Calculated properties

## zinc substituting for aluminum near the interface of amorphous Al₂O₃ on amorphous InGaZnO₄, layer: amorphous InGaZnO₄, distance from interface 1: 0.0 Å, bonded atoms: 5 O
HSE06 results
remark: one site in one model
net spin magnetic moment in charge state -1: 0.00 μ_B
shortest bond length of the Zn atom, to O, charge state -1: 1.890 Å
atomic charge of Zn in the intrinsic atomic orbital basis, charge state -1: 1.55 e

## Nb₂O₅ with an amorphous structure, reaction Nb-O + HF → Nb-F + H-O of one molecule with one Nb-O bond, one site chosen for a low-lying TS, d(Nb–O) = 1.79 Å, ∠Nb–O–Nb = 144°, 6 O on the attacked Nb, 2 Nb on the leaving O
rev-vdW-DF2 on r2SCAN+rVV10 geometries results
remark: the same calculation in r2SCAN+rVV10 missed its lab check on reaction energies; a learned potential made the glass; other bonds change too; the search is unsure in glasses with a metal; the molecule falls apart with no barrier; the attacked bond doesn't fully break
ΔrE relative to the infinitely separated molecule and glass, negative if exoergic: -0.79 eV

## Co at the Σ3 (112)[1-10] symmetric tilt grain boundary in fcc Ir, substituting for Ir 3.7 Å from the boundary plane, one solute atom per 0.72 nm²
r²SCAN results
remark: this method missed its lab check
ΔE_seg (bulk Ir substitutional reference, negative = exothermic segregation): -0.10 eV

## gaseous Ir(C5Me5)(CO)2, name: dicarbonyl(pentamethylcyclopentadienyl)iridium
G0W0@ωB97X-D3(BJ)//ωB97X-D3(BJ) results
remark: not checked against measurements
vertical ionization energy from occupied level 25 (counted from the HOMO, degenerate levels as one): 20.5 eV
vertical ionization energy from occupied level 26 (counted from the HOMO, degenerate levels as one): 23.1 eV
vertical ionization energy from occupied level 27 (counted from the HOMO, degenerate levels as one): 23.3 eV
vertical ionization energy from occupied level 28 (counted from the HOMO, degenerate levels as one): 24.7 eV
vertical ionization energy from occupied level 29 (counted from the HOMO, degenerate levels as one): 27.5 eV
vertical ionization energy from occupied level 30 (counted from the HOMO, degenerate levels as one): 33.6 eV

## Al₂O₃ on In₀.₅Ga₀.₅As(001) with As termination, As atom (bonded to 1 Ga at 2.42 Å, 1 Al at 2.47 Å and 1 In at 2.66 Å; 5.5 Å from the defect's centre; 1.0 Å into the In0.5Ga0.5As from the interface) at a regular As-As bond with added 2 H (charge 0; 1.2 Å into the In0.5Ga0.5As from the interface) in a stack
PBEsol ΔSCF on HSE06 geometries results
remark: atoms' shifts narrowly missed their lab check; one small model of the interface; the alloy is an ordered stand-in; atoms move off their sites
As 3d binding energy minus its average over interior sites of the In₀.₅Ga₀.₅As without the defect: -0.34 eV
arsenic 3d chemical shift excluding final-state screening, referred to the average photoemission line inside the In₀.₅Ga₀.₅As without the defect: -0.46 eV
ΔEB(As 3d), final-state component, referred to the average line inside the In₀.₅Ga₀.₅As in the defect-free structure: 0.12 eV

## beta-trisilicon tetranitride, Os on the Si site, charge +1, spin 1/2, about Cs symmetry, nucleus: N with 2 Si at 1.74 to 1.76 Å and 1 Os at 1.84 Å, 1.84 Å from the atom with the most spin
r2SCAN on HSE06 geometries results
remark: in a test radical the isotropic part was over 25% off the all-electron value
isotropic ¹⁴N hfcc: -0.50 MHz
axial part b of the ¹⁴N hyperfine interaction (A∥ = a_iso + 2b): 0.89 MHz

## MFM capacitor at V = 0 (film: Pca21 Hf₀.₅Zr₀.₅O₂ (001), both electrodes: TiN (111) with Ti termination), cation-ordered monodomain film of 8 cation layers, rocksalt TiN electrodes strained to the film lattice, sharp interfaces, P relative to cubic fluorite
PBEsol on r2SCAN+rVV10 geometries results
remark: the same calculation in HSE06 missed its lab check; the film became distorted at an interface
electron injection barrier at the electrode from which the polarization points away: 0.78 eV
electron injection barrier at the electrode to which the polarization points: 0.31 eV

## vacuum-separated HfO₂ (100) slab containing 6 cation planes and constructed from the non-centrosymmetric orthorhombic structure (space group Pca2_1), barium substituted for hafnium in the second cation layer, 1 Ba and 1 oxygen vacancy per 51 Å² (1×2) cell, bare surfaces, polar axis along c
r2SCAN+rVV10 results
remark: not checked against measurements; includes a lasting rearrangement of the host; the k-mesh can miss a band edge
ionization energy of the surface near the dopants: 7.58 eV
ionization energy at the surface far from the dopants: 7.67 eV
electron affinity (EA) at the face closest to the dopants: 3.27 eV
EEA at the face opposite the dopant side: 3.37 eV
theoretical electronic band gap (counting any surface states): 4.30 eV

## argutite (germanium(IV) oxide), Hg on the Ge site, M_tot = 1 μ_B at q = +1, M_tot = 2 μ_B at q = 0
DD-r2SCAN results
remark: such values missed their lab check
vertical emission energy for radiative capture of an electron by the defect in charge state +1: 3.05 eV
vertical photoionization energy for electron emission from charge state 0: 4.96 eV
optical ionization energy (vertical) for hole detrapping from charge +1: 1.95 eV

## aqueous cleavage of the Si-N bond of Si(SiH3)2(NH2)-NHSiH3 (a cluster model of silicon-rich nitride) by HF with H3O⁺, explicit solvation by 3 extra waters, 1 molar etchant in preassociated form, associative channel
ωB97M-V/SMD//B3LYP-D4 results
remark: this method missed its lab check; the change with temperature is unreliable; probably overstates the barrier, as another protonated group would leave first; rough, as its top isn't a saddle; ωB97M-V's Si-N barriers are far below those from measured etch rates
Gibbs free energy barrier at 80 °C (largest rise from the reactants or any preceding minimum): 20.8 kJ/mol
base-10 logarithm of the per-bond Eyring rate in s⁻¹ at 80 °C and a pre-associated etchant concentration of 1 mol L⁻¹: 9.8

## amorphous In-Ga oxide (In:Ga = 1:2), O atom (bonded to 2 In and 1 Ga; 2.92 Å from the defect) at interstitial H (charge -1; as a hydroxyl; nearest metals Ga at 2.4 Å, Ga at 2.5 Å, Ga at 2.5 Å, In at 2.9 Å and Ga at 3.2 Å)
HSE06 on r2SCAN geometries results
remark: such values missed their lab check; a learned potential made the glass; metals trap two of the electrons, and in HSE06 such forms are almost never as stable as charge +1
¹⁷O C_Q: -4.75 MHz

## zinc-blende SiGe, Ta on the Si site, an ordered alloy, charge 0, spin 1/2, about D2d symmetry, nucleus: Si with 4 Ge at 2.39 to 2.41 Å, 3.97 Å from the atom with the most spin, mean of 8 alike
HSE06 results
spin-up minus spin-down electron count in the atom's Voronoi cell: 0.012 electrons
PAW-sphere s spin population of the atom: 0.003 electrons
atomic p spin population ρp (PAW sphere): 0.004 electrons

## pristine Ru(0001), C atom (bonded to O and Cr; one of 3 alike) of intact adsorbed Cr(CO)6, surface coverage 0.99 nm⁻²
RPBE ΔSCF on r2SCAN+rVV10 geometries results
remark: its lab check passed, but had no case like this; at best metastable, as a reacted form is lower
C 1s BE (vs. EF, one-point calibration to experiment): 285.91 eV

## C-type yttrium sesquioxide, Si–Ge defect pair (Si_{Y}–Ge_{Y}), charge +1, spin 1/2, on the Y site with 6 O at a mean 2.28 Å and the Y site with 6 O at a mean 2.28 Å, about C1 symmetry, nucleus: O with 1 Ge at 1.82 Å and 2 Y at 2.24 to 2.30 Å, 1.82 Å from the atom with the most spin
r2SCAN on HSE06 geometries results
remark: this charge is never the stable one
¹⁷O NQCC: -5.39 MHz
spin-up minus spin-down electron count in the atom's Voronoi cell: 0.092 electrons

## Nb_4 on single-layer MoTe₂, lowest total energy among the structures sampled, no cluster-surface reaction
PBEsol results
remark: the same calculation in r2SCAN+rVV10 missed its lab check; the program warned about an electronic state
Eb = (E_slab + n E_atom − E_cluster/slab)/n: 4.87 eV

## zinc-blende GaAs in F-43m, O on As's site next to Si on Ga's site, charge +1, spin 1/2, about C1 symmetry, nucleus: Ga with 4 As at 2.45 to 2.46 Å, 4.08 Å from the atom with the most spin
r2SCAN on HSE06 geometries results
remark: this charge is never the stable one; the isotropic part lacks core polarization; in a test radical the isotropic part was over 25% off the all-electron value
⁶⁹Ga isotropic hyperfine coupling: 107 MHz
axial hyperfine coupling constant b of ⁶⁹Ga (with A∥ = a + 2b): 5.75 MHz

## the reaction Al(CH3)2* + NiCl2* → Al(CH3)2Cl* + NiCl* on Ni(111)
harmonic transition-state theory on rev-vdW-DF2 results
remark: this method missed its lab check on barriers; only an estimate, as no saddle converged
log₁₀(k1/s⁻¹), forward step, per site with θ = 1 for each adsorbed reactant, T = 200 °C: 8.1
log₁₀(k1/s⁻¹), forward step, per site with θ = 1 for each adsorbed reactant, T = 300 °C: 8.9
log₁₀(k1/s⁻¹), forward step, per site with θ = 1 for each adsorbed reactant, T = 400 °C: 9.4

## a-In₂O₃:Cl_i, site average, EF at the conduction-band edge, referenced to ½Cl₂
HSE06 results
remark: a learned potential made the glass; not checked against measurements
ΔEf (charge -1): -0.27 eV

## gaseous TeCl2, name: tellurium dichloride
G0W0@ωB97X-D3(BJ)//ωB97X-D3(BJ) results
remark: not checked against measurements
vertical ionization energy from occupied level 2 (counted from the HOMO, degenerate levels as one): 12.0 eV
vertical ionization energy from occupied level 3 (counted from the HOMO, degenerate levels as one): 12.2 eV
vertical ionization energy from occupied level 4 (counted from the HOMO, degenerate levels as one): 13.0 eV
vertical ionization energy from occupied level 5 (counted from the HOMO, degenerate levels as one): 13.5 eV
vertical ionization energy from occupied level 6 (counted from the HOMO, degenerate levels as one): 14.3 eV
vertical ionization energy from occupied level 7 (counted from the HOMO, degenerate levels as one): 19.9 eV

## interfacial Zr in the Ir(111)/Ta-TaN(0001) coincidence interface (Ta-terminated TaN, WC structure type), 1 solute per 1.02 nm², 16:13 surface unit cell match, twist angle 13.9°, TaN strain 2.7% and 2.7%
RPBE results
remark: not checked against measurements; an idealized interface, with no sites tried inside the TaN
energy change on moving the solute from a substitutional site in bulk Ir to the most stable segregation site: 0.00 eV

## Cl at the Σ5 (310)[001] symmetric tilt grain boundary in bcc W, dopant on W site, 1.26 dopant atoms/nm²
r2SCAN + Landauer transport results
remark: this method missed its lab check on pure metals' clean boundaries; may not be converged
change in specific resistance relative to the clean grain boundary: 0.24 fΩ m²
resistance-area product: 1.37 fΩ m²
mean electron reflectivity: 54.5 %
ballistic Landauer conductance per unit area: 0.3962 ×10¹⁵ S/m²

## slab of GaN with Si₃N₄-covered polar faces, Si atom (bonded to 4 N at 1.70 to 1.80 Å; 1.8 Å from the defect's centre; 2.6 Å into the amorphous Si3N4 from the interface at the Ga face (0001) of GaN) at an N dangling bond (backed by two Si) (charge -1; 3.2 Å into the amorphous Si3N4 from the interface at the Ga face (0001) of GaN) in a stack
HSE06 ΔSCF results
remark: atoms' shifts narrowly missed their lab check; one small model of the interface; the defect has rebonded away from its first site; the frozen core made Si's shifts 12% too large in test molecules
Si 2p core-electron binding energy shift (ΔCEBE), zeroed at the interior average of the amorphous Si₃N₄ film without the defect: -0.65 eV

## YAG (yttrium aluminium garnet), Bi on the Y site
G0W0 from r2SCAN + r2SCAN relaxation energies results
remark: spin-orbit coupling matters here, and is left out; the host's gap may be too narrow; not converged with the cell's size; not checked against measurements
ε(+2/+1) − Ev: 1.45 eV
ε(+1/0) − Ev: 1.77 eV

## (111)-oriented cadmium(II) selenide surface in F-43m, top Se atom on the Se termination, 21.2 Å thick (1×1) slab with opposite Cd and Se terminations, cut between layers 2.65 Å apart and relaxed
r²SCAN results
remark: may depend on the slab's thickness
z − z_bulk (z along the outward surface normal): 0.01 Å
in-plane displacement from the bulk position: 0.00 Å
Bader charge: -0.65 e
minimum Se-Cd distance: 2.634 Å